DFT results

formula; symmetry; system; method; remark; result
monoclinic PtAg2 (001) surface; P2/m, No. 10; 12.3-Å-thick slab; GGA-PBEsol; doubtful; work function Φ 4.72 eV
orthorhombic Sr2IrAuIn4 (010) surface; Amm2, No. 38; 6.7-Å-thick slab; HSE; doubtful; DOS within ~0.2 eV of EF 0.535 states/eV per atom
rhombohedral Sc8C3NS3; R-3m, No. 166; -; mBEEF; doubtful: the average over energy may be far from the value at the Fermi level itself, and can even change the other way; DOS within ~0.4 eV of EF 0.273 states/eV per atom
HfTi3Al2C2; P3m1; Zr substituting for Ti (site 3 of 3), 1 in 12; GGA-PBEsol; -; DOS within ~0.4 eV of EF 0.392 states/eV per atom